Calculations on a BaMg(101) slab (P4/mmm, tetragonal) (12.1 Å film) with DFT (PBEsol) yield a workfunction of 2.53 eV.
Calculations on CuMnSe3Sr (P2_1/m, monoclinic) with DFT (PBEsol) yield a frequency of the lowest Γ-point optical mode (negative values denote imaginary frequencies) of 38.71 cm⁻¹.
With DFT-LDA, we obtain for S substituting for F (site 1 of 2) in Cd4OF6 (P42/nmc) (1 in 24) (remark: doubtful: it includes the strain energy of another functional's geometry) a substitutional energy of 5.13 eV.
With r2SCAN+D3(BJ)-ATM, we obtain for the Zn_V^{0} defect in VZn7 (Fm-3m, cubic) (32-atom cell) (remark: doubtful) a total magnetic moment per cell of 4.975 μB.